Computed values

Within r²SCAN, WTiN (C2/m) is found to have a mean distance from the Ti site to its 3 nearest neighbours of 2.056 Å.